{"compound": "Rb2Na2Cd2Te3Se", "space_group": "Pm", "method": "LDA", "remark": "doubtful: it includes the strain energy of another functional's geometry", "mixing enthalpy with respect to P2/m RbNaCdTe₂ and P2/m RbNaCdSe₂ [meV/atom]": 3.895}